NbMoN2 (No. 164) / r²SCAN / density of states within about 0.2 eV of the Fermi energy 0.375 states/eV per atom
SnC3O8 (C2/m) / GGA-PBE / V/N 11.4 Å^3/atom
TaNbC2 (No. 8), under uniaxial strain of +1% in the [001] direction / r²SCAN / density of states within about 0.4 eV of the Fermi energy 0.321 states/eV per atom
Sc2AlGaO6 (No. 8) / GGA-PBEsol / V/N 10.9 Å^3/atom